{"formula": "tetragonal Y3RuAg2", "sg": "P4/mmm", "xc": "r2SCAN meta-GGA", "average partial charge on yttrium by Bader partitioning [e]": 1.56, "average partial charge on ruthenium by Bader partitioning [e]": -1.88, "average partial charge on silver by Bader partitioning [e]": -1.40}
{"formula": "orthorhombic Sc5WRu6", "sg": "Cmmm", "xc": "r2SCAN meta-GGA", "average partial charge on scandium by Bader partitioning [e]": 1.50, "average partial charge on tungsten by Bader partitioning [e]": 0.60, "average partial charge on ruthenium by Bader partitioning [e]": -1.35}
{"formula": "cubic SrAg3O4", "sg": "Pm-3n", "xc": "r2SCAN meta-GGA", "average partial charge on silver by Bader partitioning [e]": 0.84, "average partial charge on strontium by Bader partitioning [e]": 1.61, "average partial charge on oxygen by Bader partitioning [e]": -1.03}
{"formula": "K2PdTeSe", "sg": "Imm2", "xc": "r2SCAN+rVV10", "average partial charge on potassium by Bader partitioning [e]": 0.79, "average partial charge on palladium by Bader partitioning [e]": -0.11, "average partial charge on tellurium by Bader partitioning [e]": -0.61, "average partial charge on selenium by Bader partitioning [e]": -0.85}
{"formula": "cubic CsSn", "sg": "P-43n", "xc": "r2SCAN meta-GGA", "average partial charge on cesium by Bader partitioning [e]": 0.70, "average partial charge on tin by Bader partitioning [e]": -0.70}
{"formula": "monoclinic Y3RuAl3", "sg": "C2/m", "xc": "r2SCAN meta-GGA", "average partial charge on yttrium by Bader partitioning [e]": 1.51, "average partial charge on ruthenium by Bader partitioning [e]": -3.15, "average partial charge on aluminum by Bader partitioning [e]": -0.46}
{"formula": "hexagonal Ti2Fe3Al", "sg": "P6_3/mmc", "xc": "r2SCAN meta-GGA", "average partial charge on titanium by Bader partitioning [e]": 1.25, "average partial charge on iron by Bader partitioning [e]": -1.19, "average partial charge on aluminum by Bader partitioning [e]": 1.09}
{"formula": "rhombohedral La4ZnIn2", "sg": "R-3m", "xc": "r2SCAN meta-GGA", "average partial charge on lanthanum by Bader partitioning [e]": 1.13, "average partial charge on zinc by Bader partitioning [e]": -0.85, "average partial charge on indium by Bader partitioning [e]": -1.83}
{"formula": "orthorhombic Sc6Pd5In", "sg": "Immm", "xc": "r2SCAN meta-GGA", "average partial charge on scandium by Bader partitioning [e]": 1.57, "average partial charge on palladium by Bader partitioning [e]": -1.68, "average partial charge on indium by Bader partitioning [e]": -1.03}
{"formula": "monoclinic Mg4Zn2In5", "sg": "P2/m", "xc": "r2SCAN meta-GGA", "average partial charge on magnesium by Bader partitioning [e]": 1.51, "average partial charge on zinc by Bader partitioning [e]": -1.09, "average partial charge on indium by Bader partitioning [e]": -0.77}
{"formula": "tetragonal Ba2RhZn4", "sg": "I4/mmm", "xc": "r2SCAN meta-GGA", "average partial charge on barium by Bader partitioning [e]": 1.22, "average partial charge on rhodium by Bader partitioning [e]": -1.13, "average partial charge on zinc by Bader partitioning [e]": -0.33}
{"formula": "BiP5O14", "sg": "Pnma", "xc": "r2SCAN meta-GGA", "average partial charge on bismuth by Bader partitioning [e]": 2.33, "average partial charge on phosphorus by Bader partitioning [e]": 3.88, "average partial charge on oxygen by Bader partitioning [e]": -1.55}
{"formula": "Na3Tl3MgI8", "sg": "R-3m", "xc": "r2SCAN+rVV10", "average partial charge on sodium by Bader partitioning [e]": 0.86, "average partial charge on thallium by Bader partitioning [e]": 0.60, "average partial charge on magnesium by Bader partitioning [e]": 1.68, "average partial charge on iodine by Bader partitioning [e]": -0.76}
{"formula": "hexagonal NdZnSn", "sg": "P6_3/mmc", "xc": "r2SCAN meta-GGA", "average partial charge on neodymium by Bader partitioning [e]": 1.45, "average partial charge on zinc by Bader partitioning [e]": -0.38, "average partial charge on tin by Bader partitioning [e]": -1.07}
{"formula": "monoclinic Cu3(PO4)2 (cupric phosphate)", "sg": "P2_1/c", "xc": "r2SCAN+U", "average partial charge on copper by Bader partitioning [e]": 1.32, "average partial charge on phosphorus by Bader partitioning [e]": 3.87, "average partial charge on oxygen by Bader partitioning [e]": -1.46}
{"formula": "Fe2P-type Pd2Ge", "xc": "r2SCAN meta-GGA", "average partial charge on palladium by Bader partitioning [e]": -0.22, "average partial charge on germanium by Bader partitioning [e]": 0.44}
{"formula": "cubic MgMnNi4", "sg": "F-43m", "xc": "r2SCAN meta-GGA", "average partial charge on magnesium by Bader partitioning [e]": 1.61, "average partial charge on manganese by Bader partitioning [e]": 0.60, "average partial charge on nickel by Bader partitioning [e]": -0.55}
{"formula": "orthorhombic BaPt3Al5", "sg": "Cmcm", "xc": "r2SCAN meta-GGA", "average partial charge on barium by Bader partitioning [e]": 1.34, "average partial charge on platinum by Bader partitioning [e]": -3.47, "average partial charge on aluminum by Bader partitioning [e]": 1.81}
{"formula": "tetragonal FeNiIr2", "sg": "I-4m2", "xc": "r2SCAN meta-GGA", "average partial charge on iron by Bader partitioning [e]": 0.77, "average partial charge on nickel by Bader partitioning [e]": 0.17, "average partial charge on iridium by Bader partitioning [e]": -0.47}
{"formula": "D024 DyAl3", "xc": "r2SCAN meta-GGA", "average partial charge on dysprosium by Bader partitioning [e]": 1.14, "average partial charge on aluminum by Bader partitioning [e]": -0.38}
{"formula": "orthorhombic SnP2O6 (stannous metaphosphate)", "sg": "C222_1", "xc": "r2SCAN meta-GGA", "average partial charge on tin by Bader partitioning [e]": 1.58, "average partial charge on phosphorus by Bader partitioning [e]": 3.87, "average partial charge on oxygen by Bader partitioning [e]": -1.55}
{"formula": "orthorhombic SrZn2GaAl", "sg": "Imm2", "xc": "r2SCAN meta-GGA", "average partial charge on strontium by Bader partitioning [e]": 1.35, "average partial charge on zinc by Bader partitioning [e]": -0.52, "average partial charge on gallium by Bader partitioning [e]": -1.14, "average partial charge on aluminum by Bader partitioning [e]": 0.84}
{"formula": "tetragonal Rb4SiTe4", "sg": "P4_2/nmc", "xc": "r2SCAN+rVV10", "average partial charge on rubidium by Bader partitioning [e]": 0.79, "average partial charge on silicon by Bader partitioning [e]": 0.91, "average partial charge on tellurium by Bader partitioning [e]": -1.01}
{"formula": "monoclinic AuSn2As3", "sg": "Cc", "xc": "r2SCAN+rVV10", "average partial charge on gold by Bader partitioning [e]": -0.28, "average partial charge on tin by Bader partitioning [e]": 0.76, "average partial charge on arsenic by Bader partitioning [e]": -0.42}
{"formula": "cubic Fr2LiTlBr6", "sg": "Fm-3m", "xc": "r2SCAN+rVV10", "average partial charge on francium by Bader partitioning [e]": 0.86, "average partial charge on lithium by Bader partitioning [e]": 0.91, "average partial charge on thallium by Bader partitioning [e]": 1.18, "average partial charge on bromine by Bader partitioning [e]": -0.64}
{"formula": "orthorhombic Co8Ge2B3", "sg": "Pmmn", "xc": "r2SCAN meta-GGA", "average partial charge on cobalt by Bader partitioning [e]": 0.14, "average partial charge on germanium by Bader partitioning [e]": -0.07, "average partial charge on boron by Bader partitioning [e]": -0.33}
{"formula": "triclinic C11H19NO", "sg": "P-1", "xc": "r2SCAN+rVV10", "average partial charge on carbon by Bader partitioning [e]": 0.16, "average partial charge on hydrogen by Bader partitioning [e]": 0.04, "average partial charge on oxygen by Bader partitioning [e]": -1.26, "average partial charge on nitrogen by Bader partitioning [e]": -1.31}
{"formula": "Na3LiAg4F8", "sg": "C2/m", "xc": "r2SCAN meta-GGA", "average partial charge on sodium by Bader partitioning [e]": 0.89, "average partial charge on lithium by Bader partitioning [e]": 0.93, "average partial charge on silver by Bader partitioning [e]": 0.72, "average partial charge on fluorine by Bader partitioning [e]": -0.81}
{"formula": "orthorhombic CaRuSn2", "sg": "Cmcm", "xc": "r2SCAN meta-GGA", "average partial charge on calcium by Bader partitioning [e]": 1.38, "average partial charge on ruthenium by Bader partitioning [e]": -1.09, "average partial charge on tin by Bader partitioning [e]": -0.14}
{"formula": "orthorhombic Ba4Au3Ga", "sg": "Pmm2", "xc": "r2SCAN meta-GGA", "average partial charge on barium by Bader partitioning [e]": 1.16, "average partial charge on gold by Bader partitioning [e]": -1.27, "average partial charge on gallium by Bader partitioning [e]": -0.84}
{"formula": "monoclinic Cs5O2", "sg": "C2/c", "xc": "r2SCAN+rVV10", "average partial charge on cesium by Bader partitioning [e]": 0.58, "average partial charge on oxygen by Bader partitioning [e]": -1.44}
{"formula": "cubic NaMgIrH6", "sg": "P-43m", "xc": "r2SCAN meta-GGA", "average partial charge on sodium by Bader partitioning [e]": 0.86, "average partial charge on magnesium by Bader partitioning [e]": 1.72, "average partial charge on iridium by Bader partitioning [e]": -0.28, "average partial charge on hydrogen by Bader partitioning [e]": -0.38}